First-principles data

We ran HSE06 on r2SCAN geometries on a Zn atom (neighbours O at 1.94 and 2.00 Å; H at 1.55 Å; nearest metal In at 2.93 Å; 1.55 Å from the defect) at an O vacancy holding one H (charge 0; as H on metal; the missing O was bonded to 1 In, 1 Ga and 1 Zn; nearest metals Zn at 2.1 Å, Ga at 2.2 Å, In at 2.3 Å, Zn at 2.8 Å and In at 3.0 Å) in low-density a-InGaZnO$_{4}$ (ρ = 5.24 g/cm³) (remark: a learned potential made the glass; this form is never the stable one in HSE06) and found that its net s spin on the atom (in its PAW sphere) is -0.002 electrons, its net p spin on the atom (in its PAW sphere) is 0.007 electrons and its net d spin on the atom (in its PAW sphere) is 0.006 electrons.

When an O atom (neighbours Ga at 1.81 Å (which has 4 O), Ga at 1.96 Å (5 O), Ga at 2.01 Å (4 O); 2.83 Å from the defect) at an O vacancy holding two H (charge +1; as one H on metal and a hydroxyl; the missing O was bonded to 3 Ga; nearest metals Ga at 1.9 Å, Ga at 1.9 Å, Ga at 2.5 Å, Ga at 3.3 Å and Ga at 3.5 Å) in amorphous Ga$_{2}$O$_{3}$ (a-Ga$_{2}$O$_{3}$) is calculated with HSE06 on r2SCAN geometries (remark: a learned potential made the glass; this form is never the stable one in HSE06), the net s spin on the atom (in its PAW sphere) is 0.012 electrons and the net p spin on the atom (in its PAW sphere) is 0.069 electrons.

When an O atom (neighbours Ga at 1.86 Å (which has 3 O), Ga at 1.88 Å (4 O), Ga at 1.89 Å (4 O); 5.42 Å from the defect) at an O vacancy holding one H (charge 0; as H on metal; the missing O was bonded to 2 Ga and 1 Zn; nearest metals Ga at 1.9 Å, Ga at 2.0 Å, Zn at 2.1 Å, Ga at 2.6 Å and Zn at 3.1 Å) in gallium zinc oxide (amorphous, 2 Ga per 1 Zn) is calculated with DFT (r2SCAN) (remark: a learned potential made the glass; this form is never the stable one in HSE06), the net s spin on the atom (in its PAW sphere) is 0.007 electrons and the net p spin on the atom (in its PAW sphere) is 0.042 electrons.

We ran HSE06 on r2SCAN geometries on a Ga atom (neighbours O at 1.81, 1.81 and 1.89 Å; nearest metal Zn at 2.68 Å; 1.83 Å from the defect) with the most spin in its sphere at an O vacancy (charge +1; the missing O was bonded to 2 Ga and 2 Zn; nearest metals Ga at 1.8 Å, Zn at 2.2 Å, Zn at 2.4 Å, Ga at 3.0 Å and Zn at 3.1 Å) in amorphous phase of In-Ga-Zn-O with 1:3:6 cation stoichiometry (remark: a learned potential made the glass; it may ionize in a larger cell; this form is never the stable one in HSE06) and found that its net s spin on the atom (in its PAW sphere) is 0.096 electrons, its net p spin on the atom (in its PAW sphere) is 0.105 electrons and its net d spin on the atom (in its PAW sphere) is 0.011 electrons.

We ran DFT (r2SCAN) on a Ga atom (neighbours O at 1.79, 1.81 and 1.83 Å; nearest metal Ga at 2.92 Å; 1.91 Å from the defect) at an O vacancy (charge +1; the missing O was bonded to 2 Ga and 1 Zn; nearest metals Ga at 1.8 Å, Ga at 1.9 Å, Zn at 2.2 Å, Zn at 3.6 Å and Zn at 3.7 Å) in amorphous In-Ga-Zn oxide (In:Ga:Zn = 1:4:1) (remark: a learned potential made the glass; this form is never the stable one in HSE06) and found that its net s spin on the atom (in its PAW sphere) is 0.029 electrons, its net p spin on the atom (in its PAW sphere) is 0.052 electrons and its net d spin on the atom (in its PAW sphere) is 0.011 electrons.

When an In atom (neighbours O at 2.11, 2.12, 2.12, 2.14 and 2.15 Å; nearest metal Ga at 3.04 Å; 4.42 Å from the defect) at an O vacancy (charge +1; the missing O was bonded to 3 In and 1 Zn; nearest metals Zn at 1.9 Å, In at 2.1 Å, In at 2.2 Å, In at 2.8 Å and Zn at 3.0 Å) in amorphous phase of In-Ga-Zn-O with 5:1:3 cation stoichiometry is calculated with HSE06 on r2SCAN geometries (remark: a learned potential made the glass; it may ionize in a larger cell; this form is never the stable one in HSE06), the net s spin on the atom (in its PAW sphere) is 0.007 electrons, the net p spin on the atom (in its PAW sphere) is 0.004 electrons and the net d spin on the atom (in its PAW sphere) is 0.001 electrons.

We ran DFT (r2SCAN) on a Ga atom (neighbours O at 1.80, 1.85 and 1.85 Å; nearest metal In at 3.02 Å; 1.98 Å from the defect) at an O vacancy (charge +1; the missing O was bonded to 3 In and 1 Ga; nearest metals In at 1.9 Å, Ga at 2.0 Å, In at 2.7 Å, In at 2.7 Å and In at 3.6 Å) in amorphous phase of In-Ga-Zn-O with 3:1:1 cation stoichiometry (remark: a learned potential made the glass; this form is never the stable one in HSE06) and found that its net s spin on the atom (in its PAW sphere) is 0.024 electrons, its net p spin on the atom (in its PAW sphere) is 0.045 electrons and its net d spin on the atom (in its PAW sphere) is 0.014 electrons.

We ran DFT (r2SCAN) on an In atom (neighbours O at 2.11, 2.13, 2.15, 2.18 and 2.19 Å; nearest metal In at 3.01 Å; 2.7 Å from the defect) at an O vacancy (charge +1; the missing O was bonded to 3 In; nearest metals In at 1.8 Å, In at 2.3 Å, In at 2.7 Å, In at 3.8 Å and In at 3.9 Å) in amorphous phase of In-Ga-Zn-O with 4:1:1 cation stoichiometry (remark: a learned potential made the glass; it may ionize in a larger cell; this form is never the stable one in HSE06) and found that its net s spin on the atom (in its PAW sphere) is 0.007 electrons, its net p spin on the atom (in its PAW sphere) is 0.005 electrons and its net d spin on the atom (in its PAW sphere) is 0.002 electrons.

We ran DFT (r2SCAN) on a Ga atom (neighbours O at 1.83, 1.85 and 1.89 Å; H at 1.60 Å; nearest metal Ga at 3.17 Å; 1.6 Å from the defect) at an O vacancy holding one H (charge 0; as H on metal; the missing O was bonded to 1 In, 2 Ga and 1 Zn; nearest metals Ga at 1.7 Å, In at 1.8 Å, Ga at 2.1 Å, Zn at 2.6 Å and Zn at 3.6 Å) in amorphous phase of In-Ga-Zn-O with 1:2:1 cation stoichiometry (remark: a learned potential made the glass; this form is never the stable one in HSE06) and found that its net s spin on the atom (in its PAW sphere) is 0.025 electrons, its net p spin on the atom (in its PAW sphere) is 0.038 electrons and its net d spin on the atom (in its PAW sphere) is 0.005 electrons.

When an O atom (neighbours Zn at 1.97 Å (which has 4 O), Zn at 2.07 Å (5 O), In at 2.17 Å (6 O), In at 2.24 Å (6 O); H at 2.12 Å; 2.12 Å from the defect) at interstitial H (charge 0; as H on metal; nearest metals Zn at 1.7 Å, Zn at 2.1 Å, Zn at 2.8 Å, Zn at 3.0 Å and Zn at 3.1 Å) in indium zinc oxide (amorphous, 1 In per 3 Zn) is calculated with DFT (r2SCAN) (remark: a learned potential made the glass; the structure isn't a minimum in HSE06; this form is never the stable one in HSE06), the net s spin on the atom (in its PAW sphere) is 0.007 electrons and the net p spin on the atom (in its PAW sphere) is 0.102 electrons.

We ran DFT (r2SCAN) on an O atom (neighbours Ga at 1.85 Å (which has 4 O), Zn at 2.02 Å (4 O), Zn at 2.05 Å (4 O), Zn at 2.15 Å (5 O); 2.3 Å from the defect) at interstitial H (charge 0; as H on metal; nearest metals Zn at 1.8 Å, Zn at 1.9 Å, Ga at 2.5 Å, Ga at 3.2 Å and Zn at 3.5 Å) in gallium zinc oxide (amorphous, 1 Ga per 1 Zn) (remark: a learned potential made the glass; the structure isn't a minimum in HSE06; this form is never the stable one in HSE06) and found that its net s spin on the atom (in its PAW sphere) is 0.006 electrons and its net p spin on the atom (in its PAW sphere) is 0.155 electrons.

When an O atom (neighbours Zn at 2.00 Å (which has 4 O), In at 2.19 Å (5 O), In at 2.21 Å (4 O), In at 2.23 Å (6 O); 3.14 Å from the defect) at an O vacancy (charge +1; the missing O was bonded to 1 In and 2 Ga; nearest metals Ga at 1.8 Å, In at 1.9 Å, Ga at 2.9 Å, In at 3.0 Å and Zn at 3.3 Å) in amorphous phase of In-Ga-Zn-O with 4:2:3 cation stoichiometry is calculated with DFT (r2SCAN) (remark: a learned potential made the glass; this form is never the stable one in HSE06), the net s spin on the atom (in its PAW sphere) is 0.004 electrons and the net p spin on the atom (in its PAW sphere) is 0.052 electrons.

When a Ga atom (neighbours O at 1.81, 1.82 and 1.85 Å; nearest metal Zn at 3.08 Å; 2.2 Å from the defect) at an O vacancy (charge +1; the missing O was bonded to 2 Ga and 1 Zn; nearest metals Ga at 1.7 Å, Ga at 2.2 Å, Ga at 3.1 Å, Zn at 3.3 Å and Zn at 3.4 Å) in amorphous phase of In-Ga-Zn-O with 1:1:2 cation stoichiometry is calculated with LAK on r2SCAN geometries (remark: a learned potential made the glass; this form is never the stable one in HSE06), the net s spin on the atom (in its PAW sphere) is 0.032 electrons, the net p spin on the atom (in its PAW sphere) is 0.050 electrons and the net d spin on the atom (in its PAW sphere) is 0.010 electrons.

We ran LAK on r2SCAN geometries on an O atom (neighbours In at 2.08 Å (which has 5 O), In at 2.13 Å (4 O), In at 2.23 Å (6 O); 3.17 Å from the defect) at an O vacancy (charge +1; the missing O was bonded to 1 In and 2 Ga; nearest metals Ga at 1.7 Å, In at 2.1 Å, Ga at 2.5 Å, In at 3.1 Å and Ga at 3.6 Å) in indium gallium oxide (amorphous, 1 In per 2 Ga) (remark: a learned potential made the glass; this form is never the stable one in HSE06) and found that its net s spin on the atom (in its PAW sphere) is 0.003 electrons and its net p spin on the atom (in its PAW sphere) is 0.048 electrons.

When an O atom (neighbours Zn at 1.98 Å (which has 4 O), Zn at 2.02 Å (4 O), Zn at 2.12 Å (4 O), In at 2.15 Å (5 O); 2.67 Å from the defect) at an O vacancy holding two H (charge +1; as two H on metals; the missing O was bonded to 1 In and 3 Zn; nearest metals Zn at 1.7 Å, In at 1.9 Å, Zn at 2.2 Å, Zn at 2.7 Å and In at 3.2 Å) in indium zinc oxide (amorphous, 1 In per 2 Zn) is calculated with DFT (r2SCAN) (remark: a learned potential made the glass; this form is never the stable one in HSE06), the net s spin on the atom (in its PAW sphere) is 0.002 electrons and the net p spin on the atom (in its PAW sphere) is 0.057 electrons.

We ran LAK on r2SCAN geometries on an O atom (neighbours In at 2.11 Å (which has 5 O), In at 2.19 Å (6 O), In at 2.31 Å (6 O), In at 2.37 Å (4 O); 3.1 Å from the defect) at an O vacancy (charge +1; the missing O was bonded to 4 In; nearest metals In at 2.0 Å, In at 2.3 Å, In at 2.4 Å, In at 2.8 Å and In at 4.0 Å) in amorphous In2O3 (remark: a learned potential made the glass; it may ionize in a larger cell; this form is never the stable one in HSE06) and found that its net s spin on the atom (in its PAW sphere) is 0.008 electrons and its net p spin on the atom (in its PAW sphere) is 0.081 electrons.